rev-vdW-DF2 run on Ti(C2H5)(CH3)Cl2 surface species on an Al3Ti(110) slab with aluminum termination finished: nearest-neighbor distance from adsorbate Ti to surface Ti = 2.71 Å, shortest interfacial Ti–Al bond, adsorbate Ti to surface Al = 2.74 Å, shortest interfacial C–Al bond, adsorbate C to surface Al = 2.15 Å, shortest interfacial Cl–Al bond, adsorbate Cl to surface Al = 2.37 Å, longest Ti-C bond length in the adsorbate = 2.40 Å, Ti-H bond length of the adsorbed species = 2.10 Å